Calculated properties

Formula; Symmetry; Theory; Remark; Dilute-limit residual resistivity increase per at.% of excess Ni, off-stoichiometry accommodated by vacancies on the Si sublattice [μΩ-cm]
NiSi; Pnma; r2SCAN + defect scattering theory; "not checked against measurements; this defect holds the excess only below a site fraction of about 2e-08 at 400 °C"; 26.2